Calculated properties

## CaGaSiH [P3m1, No. 156]
GGA-PBEsol results
elastic constant C44: 41.20 GPa
Poisson's ratio (Hill average): 0.195
longitudinal speed of sound in a polycrystal: 5.844 km/s
transverse speed of sound in a polycrystal: 3.599 km/s
elastic Debye temperature: 464.9 K

## Cd2HgSeTe2 [I-4m2, No. 119]
GGA-PBEsol results
remark: without LO-TO splitting
highest zone-center phonon: 166 cm-1